Computed values

- orthorhombic BaTeS₃(0 1 0) slab in Pnma, orthorhombic: r2SCAN+rVV10 surface energy σ 0.40 J m-2
- monoclinic Pd₃CaSi₂(1 0 0) slab in C2/m, monoclinic: r²SCAN surface energy σ 1.20 J m-2
- AgCuAl2S4 in I-42m: HSE enthalpy of formation -0.91 eV/atom
- triclinic C₁₂H₇O₃F(1 1̄ 2) slab in P1̄, triclinic: r2SCAN+rVV10 surface energy σ 0.20 J m-2
- orthorhombic FeMn₅(0 1 0) slab in Cmmm, orthorhombic: r²SCAN surface energy σ 1.84 J m-2
- C15 W₂Hf in Fd3̄m, cubic, bands: pbesol: PBEsol+Gutzwiller mass enhancement in the Gutzwiller approximation 1.02, Gutzwiller linear specific-heat coefficient γ per f.u. 3.2 mJ/(mol K²), single-component local moment m_rms of the most magnetic site within the Gutzwiller approximation (GA) 1.704 μB
- CaLa2Ag4Al7 in Immm: r²SCAN calculated band gap E_g 0.00 eV
- orthorhombic lithium tetrahydrogallate (LiGaH₄) in Cmcm, orthorhombic: r²SCAN (remark: the crystal is unstable) average H₂ desorption energy for complete release 0.06 eV per molecule